DFT results

When the reaction Co(Me-amd)2(g) + 1/2 (CH3)2NNH2(g) → Co(s) + 9/2 C2H4(g) + 11/6 N2(g) + 4/3 NH3(g) (Me-amd: N,N'-dimethylacetamidinate) is calculated with rev-vdW-DF2 (remark: this method missed its lab check, putting depositions too far uphill), the electronic reaction energy ΔE_r is 1.35 eV, the thermodynamic driving force as ΔG of reaction at 200 °C, each gas at 1 bar is -3.42 eV, the thermodynamic driving force as ΔG of reaction at 300 °C, each gas at 1 bar is -4.31 eV and the thermodynamic driving force as ΔG of reaction at 400 °C, each gas at 1 bar is -5.18 eV.
We ran r2SCAN+rVV10//rev-vdW-DF2 on the reaction Ti(C₆H₆)₂(g) + 4 SiH₂I₂(g) → TiSi₂(s) + 2 C₆H₆(g) + 2 SiI₄(g) + 4 H₂(g), per Ti(C₆H₆)₂ consumed (remark: this method missed its lab check, putting depositions too far uphill) and found that its electronic reaction energy ΔE_r is -1.70 eV, its thermodynamic driving force as ΔG of reaction at 200 °C, each gas at 1 bar is -3.05 eV, its thermodynamic driving force as ΔG of reaction at 300 °C, each gas at 1 bar is -3.31 eV and its thermodynamic driving force as ΔG of reaction at 400 °C, each gas at 1 bar is -3.58 eV.
We ran rev-vdW-DF2 on the reaction of Mo(CH₂CHCHCH₂)₃ gas with 5 NH₃ gas to form solid molybdenum, 5 HCN(g) and 7 CH₄(g) (remark: this method missed its lab check, putting depositions too far uphill) and found that its electronic reaction energy ΔE_r is 2.13 eV, its thermodynamic driving force as ΔG of reaction at 200 °C, each gas at 1 bar is -3.09 eV, its thermodynamic driving force as ΔG of reaction at 300 °C, each gas at 1 bar is -4.03 eV and its thermodynamic driving force as ΔG of reaction at 400 °C, each gas at 1 bar is -4.96 eV.
When the reaction WO2Cl2(g) + 1/4 (CH3)3CNH2(g) → W(s) + CO2(g) + 2 HCl(g) + 1/4 NH3(g) is calculated with RPBE//rev-vdW-DF2 (remark: this method missed its lab check, putting depositions too far uphill), the electronic reaction energy ΔE_r is 2.18 eV, the thermodynamic driving force as ΔG of reaction at 200 °C, each gas at 1 bar is 0.80 eV, the thermodynamic driving force as ΔG of reaction at 300 °C, each gas at 1 bar is 0.55 eV and the thermodynamic driving force as ΔG of reaction at 400 °C, each gas at 1 bar is 0.30 eV.
When the reaction NiCp2(g) + CH3CH(CH3)OH(g) → Ni(s) + 2 CpH(g) + CH3C(CH3)O(g) is calculated with optB88-vdW//rev-vdW-DF2 (remark: this method missed its lab check, putting depositions too far uphill), the electronic reaction energy ΔE_r is -0.23 eV, the thermodynamic driving force as ΔG of reaction at 200 °C, each gas at 1 bar is -1.15 eV, the thermodynamic driving force as ΔG of reaction at 300 °C, each gas at 1 bar is -1.32 eV and the thermodynamic driving force as ΔG of reaction at 400 °C, each gas at 1 bar is -1.49 eV.
We ran optB88-vdW//rev-vdW-DF2 on the reaction Mo(PF3)6(g) + 8/3 SiH3Cl(g) → MoSi2(s) + 2/3 SiCl4(g) + 6 PF3(g) + 4 H2(g) (remark: this method missed its lab check, putting depositions too far uphill) and found that its electronic reaction energy ΔE_r is 1.71 eV, its thermodynamic driving force as ΔG of reaction at 200 °C, each gas at 1 bar is -3.59 eV, its thermodynamic driving force as ΔG of reaction at 300 °C, each gas at 1 bar is -4.57 eV and its thermodynamic driving force as ΔG of reaction at 400 °C, each gas at 1 bar is -5.55 eV.